Simulation summary

aqueous [In(H3SiO4)2(H2O)5]⁺, pentagonal bipyramidal, singlet, ligand bound by 2 O, protonated at O ×6; ligand, in any protonation state: silicate; B3LYP-D4/C-PCM with no outer waters; shortest In–O bond distance to the ligand: 2.056 Å; longest In–O_L bond length: 2.072 Å; shortest In–O(water) distance: 2.343 Å; longest In–OH2 bond length: 2.420 Å